First-principles data

Ge (Fd-3m), Ti on Ge's site at the Lomer edge dislocation, Burgers vector 1/2⟨110⟩, line along ⟨110⟩, glide plane (001), core structure: 5/7 ring, one defect per 16.1 Å of line; r2SCAN (remark: the crystal between the cell's cores is strongly sheared); Ti nearest-neighbour distance at the dislocation core (q = 0) 2.52 Å; Löwdin atomic charge of Ti at the dislocation core (defect charge state 0) 0.87 e; distance from the dislocation core center to the most stable site, q = 0 4.8 Å; Voronoi excess volume, before segregation, of its most favourable core site at charge 0 2.5 %